PBEsol's harmonic phonons predicts that K2ZrS3 (space group #36) has a band gap shift due to zero-point motion in a fixed cell of -199 meV and a fixed-cell bandgap shift ΔEg at T = 300 K of -339 meV.